Computed values

Crystal, Symmetry, System, Functional, Remark, Minimum optical phonon frequency ω_min at the Γ point (imaginary modes negative) [1/cm]
As2 In5 N2 P1, Cm, -, PET-OMat-S (machine-learned potential), -, 41.39
hP12-WB2, -, -, r²SCAN, -, 93.15
Ta2Ag intermetallic, P4/nmm, -, EAM (force field), doubtful: it relaxed to a cell whose proportions differ from the given one's by over 8%, 68.74
V5Ru intermetallic, Cmmm, +1.5% biaxial strain in the (100) plane, HSE06, -, 206.4